Formula, Space group, System, Theory, Electron affinity χ [eV]
K4NaCl5, R-3m, "(11-20) surface, 6.6 Å film", WC, 0.82
Cs2GeF6, Fm-3m, "(110) surface, 6.5 Å film", PBE, 1.97